Computed values

Crystal & Space group & Method & Remark & Formation energy [eV per atom] \\
\hline
CsTaF$_{6}$ & R$\bar{3}$m & AM05 & doubtful: it includes the strain energy of another functional's geometry & -3.26 \\
BaNbAs$_{2}$O$_{8}$ & P$\bar{3}$m1 & MS-B86bl & doubtful: it includes the strain energy of another functional's geometry & -1.80 \\
VGa$_{2}$ & P6$_{2}$22 & HSE06 hybrid DFT & - & -0.02 \\
Zr4C2TeSe & P-6m2 & r2SCAN+rVV10 & - & -1.27 \\
Y$_{4}$Ru$_{2}$NiGa & R$\bar{3}$m & DFT (PBEsol) & - & -0.38 \\
Li$_{3}$AcSb$_{2}$ & P$\bar{3}$m1 & MS0 & - & -0.89 \\
HfZrSiO$_{6}$ & P3m1 & r2SCAN+rVV10 & doubtful: it includes the strain energy of another functional's geometry & -3.14 \\
BaCaAl$_2$Bi$_4$ & Imma & PET-OMAD-S (machine-learned potential) & - & -0.37 \\